Q: What does DFT-PBEsol give for Nb3AsP2 (Cm) (under biaxial strain of +1.5% in the (001) plane)?
A: The density of states within about 0.4 eV of the Fermi energy is 0.285 states/eV per atom, the strain energy E_s is 6.435 meV atom⁻¹ and the mean in-plane stress (negative in compression) is 4.473 GPa.

Task: estimate the DFT-PBE result for Ta3Ti2WN6 (P3) (+2.4% biaxial strain in (0001), no Poisson relaxation).
Answer: density of states within about 0.4 eV of the Fermi energy 0.150 states/eV per atom, strain energy E_s 26.58 meV atom⁻¹ and mean in-plane stress (negative in compression) 15.38 GPa

Task: estimate the DFT (r2SCAN) result for ordered Sn0.25Si1.75GeC (P3m1).
Answer: density of states within about 0.4 eV of the Fermi energy 0.256 states/eV per atom

Task: estimate the DFT-PBEsol result for klockmannite CuSe (P63/mmc) (+2.4% biaxial strain in the (0001) plane, other dimensions held).
Answer: density of states within about 0.4 eV of the Fermi energy 0.358 states/eV per atom

Q: What does DFT-PBE give for Ti2Ni (Fd-3m) (under 3 GPa) (remark: doubtful: the average over energy may be far from the value at the Fermi level itself, and can even change the other way)?
A: The density of states within about 0.4 eV of the Fermi energy is 1.443 states/eV per atom.

Q: What does DFT (LDA) give for Ag6Cu6Sn3Sb (Pmm2) (-4.5% biaxial strain in (001), no Poisson relaxation) (remark: doubtful)?
A: The density of states within about 0.4 eV of the Fermi energy is 0.232 states/eV per atom.

Q: What does rSCAN give for NbHf3O8 (P2/m) (+3% uniaxial strain along [010]) (remark: doubtful)?
A: The density of states within about 0.4 eV of the Fermi energy is 0.272 states/eV per atom.

Q: What does DFT-PBE give for tantalum monocarbide (P3m1)?
A: The density of states within about 0.4 eV of the Fermi energy is 0.413 states/eV per atom.

Task: estimate the revTPSS result for cobalt aluminide (R-3m) (atomic ordering with C2/m symmetry).
Answer: density of states within about 0.4 eV of the Fermi energy 0.830 states/eV per atom, spin polarisation near the Fermi level -43.60 % and highest spin magnetic moment among all atomic sites 0.837 μ_B

Task: estimate the DFT-PBE result for NbVO4 (Pmn2_1) (uniaxial ε_[010] = +2.25%, ε_⊥ = 0).
Answer: density of states within about 0.4 eV of the Fermi energy 0.425 states/eV per atom, spin polarisation near the Fermi level 70.64 % and highest spin magnetic moment among all atomic sites 1.696 μ_B

Task: estimate the LAK result for Ti3W3Al2C4 (P-3m1).
Answer: density of states within about 0.4 eV of the Fermi energy 0.311 states/eV per atom

Q: What does vdW-DF-cx give for HfTaMoC3 (C2)?
A: The density of states within about 0.4 eV of the Fermi energy is 0.388 states/eV per atom.